With HSE06, we obtain for substitutional Ca on the Al site next to substitutional Mg on the Al site (Ca_Al–Mg_Al) in wurtzite aluminum nitride (charge 0, spin 1, about Cs symmetry, nucleus: Al with 4 N at 1.83 to 1.92 Å, 1.92 Å from the atom with the most spin, mean of 2 alike) (remark: the ground state is unsure; the isotropic part lacks core polarization) an isotropic ²⁷Al HFCC of -13.4 MHz and a ²⁷Al dipolar hyperfine coupling b (A∥ = a_iso + 2b) of 0.41 MHz. With DD-PBE0 on HSE06 geometries, we obtain for Ta at an interstitial site (Ta_i) in α-alumina (R-3c) (charge +1, spin 1, about S6 symmetry, nucleus: Al with 6 O at 1.83 to 1.98 Å, 3.69 Å from the atom with the most spin, mean of 6 alike) (remark: the isotropic part lacks core polarization) an isotropic ²⁷Al HFCC of 6.54 MHz and a ²⁷Al dipolar hyperfine coupling b (A∥ = a_iso + 2b) of 0.60 MHz. Calculations on substitutional Al on the Hf site next to substitutional W on the Hf site (Al_Hf–W_Hf) in HZO (HfZrO4) (Pc) (polar orthorhombic phase, Hf and Zr in alternate (001) planes, charge 0, spin 1/2, about C1 symmetry, nucleus: Al with 6 O at 1.89 to 2.13 Å, part of the defect, 3.76 Å from the atom with the most spin) with PBEsol on HSE06 geometries (remark: the isotropic part lacks core polarization) yield an isotropic ²⁷Al HFCC of -0.35 MHz and a ²⁷Al dipolar hyperfine coupling b (A∥ = a_iso + 2b) of 0.35 MHz. With r2SCAN on HSE06 geometries, we obtain for substitutional Al on the Ge site next to substitutional Si on the Ge site (Al_Ge–Si_Ge) in alpha-quartz germanium dioxide (charge +1, spin 1, about C1 symmetry, nucleus: Al with 4 O at 1.68 to 1.84 Å, part of the defect, 1.84 Å from the atom with the most spin) (remark: the isotropic part lacks core polarization) an isotropic ²⁷Al HFCC of -24.3 MHz and a ²⁷Al dipolar hyperfine coupling b (A∥ = a_iso + 2b) of -0.52 MHz. Calculations on substitutional Al on the Hf site next to Li at an interstitial site (Al_Hf–Li_i) in m-hafnium oxide (charge +1, spin 1/2, about C1 symmetry, nucleus: Al with 5 O at 1.82 to 1.95 Å and 1 Li at 2.41 Å, part of the defect, 1.9 Å from the atom with the most spin) with PBEsol on HSE06 geometries (remark: the isotropic part lacks core polarization) yield an isotropic ²⁷Al HFCC of -10.9 MHz and a ²⁷Al dipolar hyperfine coupling b (A∥ = a_iso + 2b) of 0.69 MHz.